Formula	Symmetry	Case	Functional	Remark	Result
Pt2NiSi4	R-3m	(11-20) surface, 3.8 Å film	PBEsol	-	specific surface energy 1.45 J m-2
NiRbBr₃(101̄0) surface	P6₃/mmc	film thickness 12.5 Å	HSE06	not the ground state	electron affinity 2.81 eV